Simulation summary

According to PBEsol ΔSCF on r2SCAN+rVV10 geometries, a surface W atom (bonded to H, 2 O and 10 W; 1.1 Å below the adsorbate-free surface's top heavy atom) beside the adsorbed product of the step NH3 → NH2* + H* (NH3 dissociates at a bond to H) on W(110) slab with a p(2×1) array of O adatoms in threefold-coordinated hollows (½ monolayer) (surface concentration Γ = 0.88 nm⁻²) (remark: its lab check passed, but had no case like this; the product may have lower forms) has a W 4f7/2 core-level binding energy (CLBE, Fermi-level reference, aligned to one measured peak) of 31.76 eV and a ΔBE(W 4f7/2) vs. the substrate peak of 0.37 eV.